Computed values

TiIn (space group Pmma), (110) surface, 10.2 Å film
functional: DFT-r2SCAN
mean distance to the nearest neighbour: 2.842 Å
distance between the film's outermost nuclei: 9.112 Å
shortest distance between two atoms: 2.786 Å

InGaAl4P6 (space group P1)
functional: DFT-HSE06
energy of formation: -0.62 eV/atom

VWGe4(110) surface (space group C2/m), 9.1 Å thin film
functional: DFT-r2SCAN
mean distance to the nearest neighbour: 2.607 Å
distance between the film's outermost nuclei: 8.106 Å
shortest distance between two atoms: 2.560 Å

VMoFe2 (space group P4/mmm), (110) surface, 5.8 Å film
functional: SCAN+rVV10
remark: doubtful: it includes the strain energy of another functional's geometry
surface energy: 2.87 J/m2

CaPtH4(001) surface (space group Immm), 10.2 Å thin film
functional: HISS
electron affinity: 4.38 eV

ordered Hg0.5Zn0.5S0.75Te0.25 (space group P3m1)
functional: DFT-PBEsol
lowest optical phonon at the zone centre (negative if imaginary): 13.84 cm⁻¹

2H-tungsten diselenide, silicon on the selenium site (SiSe), substitution level 1/16
functional: r2SCAN+rVV10
lattice constant a: 3.322 Å
lattice constant c: 12.97 Å
mean distance from the doped site to its 3 nearest neighbours: 2.399 Å
change in volume per atom: -0.068 %

ordered ScSbS0.5Te2.5, 2D sheet
functional: DFT-r2SCAN
remark: doubtful
ionization energy: 5.34 eV

Ni7GaP2(100) surface (space group I4/mmm), 7.2 Å thin film
functional: DFT-PBEsol
surface energy: 1.95 J/m2

MgPbS2(11-20) surface (space group R-3m), 3.9 Å thin film
functional: N12
electron affinity: 2.29 eV

Co5Al4Ge (space group P4/mmm)
functional: DFT-r2SCAN
density of states within about 0.4 eV of the Fermi level: 0.338 states/eV per atom
spin polarisation near the Fermi level: 32.99 %
largest spin moment on one atom: 0.755 μB

ZrSn4S2Se8 (space group Cm)
functional: r2SCAN-L
mean electron mass: 0.66 m_e

Pt3Pd3Ge2Si (space group P-6), gallium on the silicon site (GaSi), with 25% gallium
functional: DFT-PBEsol
density of states within about 0.4 eV of the Fermi level: 0.251 states/eV per atom

MoCrP4 (space group Cm)
functional: r2SCAN+rVV10
volume: 13.5 Å³/atom

Y2Mn2Ga2B (space group C2/m)
functional: DFT-HSE06
density of states within about 0.4 eV of the Fermi level: 0.359 states/eV per atom

CaGaI3 (space group C2/m)
functional: DFT-HSE06
theoretical widest gap near the Fermi level: 3.735 eV
theoretical gap between filled and empty levels: 3.735 eV

Sr2Bi2O5 (space group P21/c), neutral O vacancy (site 2 of 3), 36-atom cell, from the pure elements
functional: SevenNet-0+D3(BJ) (machine-learned potential)
defect formation energy: 3.36 eV

D019 Mg3Y (space group P63/mmc), neutral interstitial hydrogen (H_i), in the magnesium-rich limit, using a cell of 24 atoms
functional: DFT-HSE06
remark: doubtful: it includes the strain energy of another functional's geometry
defect formation energy: -0.51 eV

Ti2FeCoSb2 (space group R3m), neutral Sb vacancy (next to 1 Co and 3 Fe), 24-atom cell
functional: GAM
density of states within about 0.4 eV of the Fermi level: 0.471 states/eV per atom

ZrSn3S7Se (space group Pm), 2D sheet, 1L nanosheet
functional: rVV10
remark: doubtful: the gap is so narrow that the bands may be inverted
mean electron mass: 0.35 m_e

Sc5O2 (space group P-1), V substituting for Sc (site 3 of 3), 1 in 20
functional: DFT-PBEsol
substitution energy: 1.20 eV

Ag3AuHg2O8 (space group P-1)
functional: HSE12
remark: doubtful: it includes the strain energy of another functional's geometry
energy of mixing from Ag2HgO4 and Au2HgO4 in the I41/a structure: -2.186 meV/atom

LiNbO3-type LiUO3
functional: TASK
largest spin moment on one atom: 1.155 μB

Au4Cu(101) surface (space group I4/mmm), 8.5 Å thin film
functional: DFT-r2SCAN
density of states within about 0.2 eV of the Fermi level: 0.295 states/eV per atom